## Li8 Pt1 in I4/mmm, No. 139
PET-OMat-S (machine-learned potential) results
remark: without LO-TO splitting
highest optical phonon frequency at Γ: 405 1/cm

## C$_{5}$H$_{6}$O$_{2}$ in P2$_{1}$/c, No. 14, external pressure of 3 GPa
PET-OMAD-S+D3(BJ) (machine-learned potential) results
remark: without LO-TO splitting
highest optical phonon frequency at Γ: 3136 1/cm

## Ba1 In1 Zn1 in P6$_{3}$/mmc, No. 194
PET-OMAD-S (machine-learned potential) results
remark: without LO-TO splitting
highest optical phonon frequency at Γ: 137 1/cm

## Al1 Hf1 S2 in R$\bar{3}$m, No. 166
MACE-MPA-0 (machine-learned potential) results
remark: without LO-TO splitting
highest optical phonon frequency at Γ: 318 1/cm

## LuTi2Ir2 in I4/mmm
DFT (PBEsol) results
remark: without LO-TO splitting
highest optical phonon frequency at Γ: 314 1/cm

## Al1 N2 Nb3 in P6$_{3}$/mmc, No. 194
SevenNet-l3i5 (machine-learned potential) results
remark: without LO-TO splitting
highest optical phonon frequency at Γ: 559 1/cm

## Au2 Li7 in P$\bar{3}$1m, No. 162
DFT (PBEsol) results
remark: without LO-TO splitting
highest optical phonon frequency at Γ: 403 1/cm

## CaAl2ZrO6 in R3
MACE-MPA-0+D3(BJ) (machine-learned potential) results
remark: without LO-TO splitting
highest optical phonon frequency at Γ: 746 1/cm

## Li2 S6 Sr1 Y3 in C2/m, No. 12
HSE06 hybrid DFT results
remark: without LO-TO splitting
highest optical phonon frequency at Γ: 308 1/cm

## O4 Si1 Ti1 in P2$_{1}$, No. 4
SevenNet-0 (machine-learned potential) results
remark: without LO-TO splitting
highest optical phonon frequency at Γ: 1176 1/cm

## Ag1 Al4 Co1 Rh2 in R$\bar{3}$m, No. 166
DFT (PBEsol) results
remark: without LO-TO splitting
highest optical phonon frequency at Γ: 341 1/cm

## I6 K2 Na1 U1 in Fm$\bar{3}$m, No. 225
DFT (PBEsol) results
remark: without LO-TO splitting
highest optical phonon frequency at Γ: 165 1/cm

## Ag1 Ni1 in Pmma, No. 51
MACE-MPA-0 (machine-learned potential) results
remark: without LO-TO splitting
highest optical phonon frequency at Γ: 202 1/cm

## Ge1 Li2 Pb1 Se4 in I$\bar{4}$2m, No. 121
PET-OMat-S (machine-learned potential) results
remark: without LO-TO splitting
highest optical phonon frequency at Γ: 343 1/cm

## As1 Be1 Na1 in P6$_{3}$/mmc, No. 194, +2% biaxial (10$\bar{1}$0) strain at constant perpendicular cell length
r2SCAN meta-GGA results
remark: without LO-TO splitting
highest optical phonon frequency at Γ: 566 1/cm

## Co2 Fe1 Sn1 in P4/mmm, No. 123
DFT (PBEsol) results
remark: without LO-TO splitting
highest optical phonon frequency at Γ: 281 1/cm

## Al4 Co1 Cu1 Ti2 in R$\bar{3}$m, No. 166
EAM (force field) results
remark: without LO-TO splitting
highest optical phonon frequency at Γ: 269 1/cm

## FeAu5 in Cmmm
PET-OMat-S (machine-learned potential) results
remark: not the ground state; without LO-TO splitting
highest optical phonon frequency at Γ: 150 1/cm

## GdPdSn in P-62m
MACE-MPA-0 (machine-learned potential) results
remark: without LO-TO splitting
highest optical phonon frequency at Γ: 165 1/cm

## Cu2 Ni7 in P$\bar{3}$1m, No. 162
PET-OMat-S (machine-learned potential) results
remark: without LO-TO splitting
highest optical phonon frequency at Γ: 266 1/cm

## Al1 Ge1 La1 N2 O2 in P3m1, No. 156
DFT (PBEsol) results
remark: without LO-TO splitting
highest optical phonon frequency at Γ: 959 1/cm

## C1 O1 Se1 in R3m, No. 160, +3% equibiaxial strain in (10$\bar{1}$0)
SevenNet-l3i5+D3(BJ) (machine-learned potential) results
remark: without LO-TO splitting
highest optical phonon frequency at Γ: 2058 1/cm

## YAg in Cmcm
DFT (PBEsol) results
remark: without LO-TO splitting
highest optical phonon frequency at Γ: 151 1/cm

## Al2 Ba1 O6 Zr1 in R32, No. 155
SevenNet-l3i5 (machine-learned potential) results
remark: without LO-TO splitting
highest optical phonon frequency at Γ: 720 1/cm